DFT results

r2SCAN+rVV10 gives the etch step (*N)ZrF3 + H2O(g) → *NH + ZrF3(OH)(g) (H2O breaking the last Zr-N back bond; once the site has reacted with 2 HF; Zr in place of the reacting Si atom; the site also has a dative bond to *NH2) on β-Si3N4(0001) with 6.0 NH2 and 6.0 NH per nm² (1.50 nm² cell) a final-state length of the newly formed N–H bond of 1.01 angstrom. r2SCAN+rVV10 predicts that the reaction SiMe2(NMe2)2 → SiC6H18N2(H)* (in which the surface's O-H bond parts, with what it took from the surface in brackets; SiMe2(NMe2)2 = bis(dimethylamino)dimethylsilane) on amorphous-like RuO2 layer on Ru(0001) with 3.8 surface OH per nm² (modelling Ru's native oxide) (1.57 nm² cell) (remark: one patch of a glass that a learned potential made) has a N-H distance of the bond formed in the reaction, in the product geometry of 1.05 angstrom. r2SCAN+rVV10 predicts that the etch step *NH + HF(g) → F (on 1 Al) + *NH-H (HF splitting its H-F bond) on AlN(10-10) with each surface Al terminated by one F and each surface N by one H (0.93 nm² cell) (remark: the product has a lower form) has a final-state length of the newly formed N–H bond of 1.04 angstrom.